Calculated properties

binary-encounter-Bethe (BEB) theory on G0W0 levels//ωB97X-D3(BJ) gives gaseous MeSH (name: methanethiol) (remark: not checked against measurements) an incident electron energy at maximum ionization cross section of 66 eV. binary-encounter-Bethe (BEB) theory on Hartree-Fock orbitals with an ωB97M-V threshold predicts that gaseous NiI (name: nickel monoiodide) (remark: not checked against measurements; its ionization threshold is unsure) has an incident electron energy at maximum ionization cross section of 62 eV. binary-encounter-Bethe (BEB) theory on G0W0 levels//ωB97X-D3(BJ) predicts that gaseous SeO2Br (name: bromodioxoselenium) (remark: not checked against measurements) has an incident electron energy at maximum ionization cross section of 78 eV. binary-encounter-Bethe (BEB) theory on G0W0 levels//ωB97X-D3(BJ) gives gaseous AlCl2(SH) (name: dichloro(sulfanyl)aluminium) (remark: not checked against measurements) an incident electron energy at maximum ionization cross section of 64 eV. binary-encounter-Bethe (BEB) theory on G0W0 levels//ωB97X-D3(BJ) predicts that gaseous GaCl(OMe) (name: chloro(methoxo)gallium) (remark: not checked against measurements) has an incident electron energy at maximum ionization cross section of 77 eV.